Li5Ga2C12 (space group P-3m1) | r2SCAN+rVV10 | volume 10.3 Å³/atom